Computed values

fcc Co(111)/Rb2Se(111) was studied in r²SCAN+rVV10, where its closest atomic contact across the interface equals 3.28 Å and its potential step due to the interface dipole equals 2.32 eV.
Bi(0001) in contact with NiSi2(111) was studied in r²SCAN+rVV10, where its ideal work of separation equals 0.67 J m-2, its Young contact angle θ_Y equals 0 degrees and its separation between the metal and substrate slabs equals 2.56 Å.